Simulation summary

hydroxylated monoclinic HfO2(-111), with 2.3 terminal OH and 2.3 bridging OH per nm², then modified (OH replaced by Cl: 0.8 per nm²), recoil ejection of Cl from the surface, kick along the outward normal to the Cl atom, which has 3 Cl-Hf bonds to the surface and is outermost, 1.31 nm² cell at 0 K, one trajectory after a recoil of 6.254 eV by r²SCAN molecular dynamics (remark: the fragment may still share charge with the slab where its flight was stopped) => instantaneous E_k of Cl in the surface-normal direction at 8.8 fs 5.75 eV, instantaneous E_k of Cl in the surface-normal direction at 19.3 fs 4.88 eV, instantaneous E_k of Cl in the surface-normal direction at 28.3 fs 4.29 eV, instantaneous E_k of Cl in the surface-normal direction at 38.8 fs 3.79 eV, instantaneous E_k of Cl in the surface-normal direction at 50.8 fs 3.38 eV
pristine Mo(110) after an uptake of 3.6 Cl atoms nm⁻², recoil ejection of Cl from the surface, outermost surface Cl, 3-fold coordinated to Mo, one run after a 4.735 eV kick straight out along the normal, lateral cell area 0.84 nm², 0 K by r²SCAN molecular dynamics => instantaneous E_k of Cl in the surface-normal direction at 10.29 fs 4.09 eV, instantaneous E_k of Cl in the surface-normal direction at 22.45 fs 3.02 eV, instantaneous E_k of Cl in the surface-normal direction at 36.83 fs 2.09 eV, instantaneous E_k of Cl in the surface-normal direction at 51.08 fs 1.50 eV, instantaneous E_k of Cl in the surface-normal direction at 71.48 fs 1.04 eV, instantaneous E_k of Cl in the surface-normal direction at 95.55 fs 0.78 eV